DFT results

* In-Zn-O in the amorphous phase (In:Zn at. ratio 1:2), O atom (bonded to 1 In and 3 Zn at 1.95 to 2.27 Å), defect-free, melt-quenched sample 3: LAK on r2SCAN geometries (remark: such values missed their lab check; a learned potential made the glass) ¹⁷O quadrupolar coupling constant C_Q -2.28 MHz